We ran DD-PBE0 on HSE06 geometries on the N-C pair (N_i–C_Si) in c-Si (charge 0, spin 1/2, about C1 symmetry, nucleus: Si with 1 N at 1.73 Å, 1 C at 1.91 Å and 1 Si at 2.37 Å, with the most spin) and found that its local spin population from Voronoi analysis is 0.379 electrons.